Computed values

Crystal	Case	Method	Remark	Result
elementary step H2* → 2H* on Ru(0001) in the presence of 2.0 CH2CHCHCH2* per nm²	cell cross-section 1.02 nm^2	rev-vdW-DF2	this method missed its lab check on clean surfaces' barriers; an adsorbed state may be short-lived	activation barrier from the adsorbed reactant 0.04 eV
reaction MoCpN(CO)2* → MoCp(CO)2* + N* on Mo(110)	-	optB88-vdW//rev-vdW-DF2	the same calculation in rev-vdW-DF2 missed its lab check; the saddle has no imaginary mode on a rigid slab	activation barrier from the adsorbed reactant 0.90 eV
elementary step SiHF3* + * → SiF3* + H* on NiSi2(111) with Si termination	-	optB88-vdW//rev-vdW-DF2	the same calculation in rev-vdW-DF2 missed its lab check	activation barrier from the adsorbed reactant 0.67 eV; energy of the transition state relative to the gas-phase reactant 0.40 eV
scission of AlCl₃F* into AlCl₃* and F* on γ-TiAl(110) terminated by Al	-	r²SCAN+rVV10//rev-vdW-DF2	the same calculation in rev-vdW-DF2 missed its lab check; the slab's lower magnetic state isn't used	activation barrier from the adsorbed reactant 0.39 eV
the reaction cyclo[CH(SiCl)CHCHCHCH]* → cyclo[CH(Si)CHCHCHCH]* + Cl* on Si-terminated Mo3Si(110)	-	optB88-vdW//rev-vdW-DF2	the same calculation in rev-vdW-DF2 missed its lab check	activation barrier from the adsorbed reactant 0.52 eV
elementary step SiHCl2* → SiHCl* + Cl* on the Si-terminated (011) surface of MnP-type RhSi (axes b < a < c)	-	optB88-vdW//rev-vdW-DF2	the same calculation in rev-vdW-DF2 missed its lab check	activation barrier from the adsorbed reactant 0.03 eV
the reaction MoO2NCl* → MoO2Cl* + N* on Mo/N-terminated β-Mo2N(001)	-	rev-vdW-DF2	this method missed its lab check	activation barrier from the adsorbed reactant 0.87 eV
reaction Al(CH3CH(CH2)CH3)(EtCp)* → Al(CH3CH(CH2)CH3)* + (EtCp)* on Al/Ni-terminated NiAl(110)	-	r²SCAN+rVV10//rev-vdW-DF2	the same calculation in rev-vdW-DF2 missed its lab check	activation barrier from the adsorbed reactant 0.25 eV
the reaction WO((CH3)3CN)* → W((CH3)3CN)* + O* on W(110)	-	RPBE//rev-vdW-DF2	the saddle has no imaginary mode on a rigid slab; the barrier may be too low, as DFT didn't follow the whole path	activation barrier from the adsorbed reactant 1.44 eV
surface reaction SiIOCH(CH2N(CH3)2)(CH3)(ads) → dmap(ads) + SiI(ads) on δ-Ni2Si(100) (Ni termination, b < a < c)	dmap: 1-dimethylamino-2-propoxide	RPBE//rev-vdW-DF2	further bonds break past the saddle	activation barrier from the adsorbed reactant 1.22 eV
N-transfer step from adsorbed HCN to the Rh(111) surface, HCN* → CH* + N*	-	RPBE//rev-vdW-DF2	-	activation barrier from the adsorbed reactant 0.93 eV; energy of the transition state relative to the gas-phase reactant 0.14 eV
the reaction SiHBr3* → SiHBr2* + Br* on Si-terminated tetragonal MoSi2(112)	-	optB88-vdW//rev-vdW-DF2	the same calculation in rev-vdW-DF2 missed its lab check	activation barrier from the adsorbed reactant 0.46 eV; energy of the transition state relative to the gas-phase reactant -0.16 eV